Computed values

Task: estimate the vdW-DF2 result for SiMe3F adsorbed on bare TiN(100) (coverage 0.86 per nm², intact).
Answer: shortest bond from adsorbate F to surface Ti 2.37 Å

Task: estimate the rev-vdW-DF2 result for HF* on TiSi₂(131) (C54 phase, Si/Ti termination, cell with a < b < c).
Answer: shortest bond from adsorbate F to surface Ti 2.13 Å and F-H bond length within the adsorbate 1.03 Å

Q: What does r²SCAN+rVV10 give for SiF4 adsorbed on hydroxylated anatase TiO2(001), with 4.7 terminal OH per nm² (coverage 0.78 per nm², intact) (remark: distant slab atoms move, so it may depend on the cell's size; the real surface's reconstruction is left out)?
A: The shortest bond from adsorbate F to surface Ti is 2.11 Å, the shortest bond from adsorbate Si to surface O is 1.66 Å and the largest change in Si-F bond length on adsorption is 0.184 Å.

Task: estimate the r²SCAN+rVV10 result for atomic F/Ti(0001), clean surface (coverage of 0.84 nm⁻²) (remark: the slab's magnetism is unchecked; the slab's magnetism is probably much exaggerated).
Answer: shortest bond from adsorbate F to surface Ti 2.08 Å